DFT results

According to hybrid DFT (HSE06), CNb2 (P-3m1, #164) has a cell volume per atom of 14 Å3/atom.
At the hybrid DFT (HSE06) level, CdHgZn2Se4 (Cm) (-1% uniaxial strain along [100]) shows a cell volume per atom of 26 Å3/atom.
At the DFT (PBEsol) level, ZnSc2SeS3 (Cm, #8) shows an incompressibility of 28 GPa.
According to DFT (PBEsol), KN3 (R-3m) has an elastic stiffness c13 of 16.76 GPa, an elastic stiffness c33 of 52.13 GPa, an elastic stiffness c44 of 2.35 GPa, a Poisson's ratio (Voigt–Reuss–Hill average) of 0.390, a longitudinal acoustic velocity (polycrystalline average) of 3.805 km s⁻¹ and an aggregate shear-wave velocity VS of 1.615 km s⁻¹.